First-principles data

formula, functional, remark, result
CH₃C(CH₂)NH₂* → CH₃C(CH₂)NH* + H* on Ni/Si-terminated NiSi(111), harmonic transition-state theory on rev-vdW-DF2, this method missed its lab check on barriers, "log10 of the forward rate constant in s⁻¹ (200 °C) 2.2; log10 of the forward rate constant in s⁻¹ (300 °C) 4.2; log10 of the forward rate constant in s⁻¹ (400 °C) 5.5; log10 of the backward rate constant in s⁻¹ (300 °C, per site at unit coverages) -0.5; log10 of the reaction probability per collision from the gas (300 °C) 0.0"
the reaction W((CH3)3CN)2(N(CH3)2)* → W((CH3)3CN)(N(CH3)2)* + (CH3)3CN* on W(110), harmonic transition-state theory on r2SCAN+rVV10//rev-vdW-DF2, the same calculation in rev-vdW-DF2 missed its lab check on barriers, "log10 of the forward rate constant in s⁻¹ (200 °C) 2.3; log10 of the forward rate constant in s⁻¹ (300 °C) 4.1; log10 of the forward rate constant in s⁻¹ (400 °C) 5.4; log10 of the backward rate constant in s⁻¹ (300 °C, per site at unit coverages) -8.3"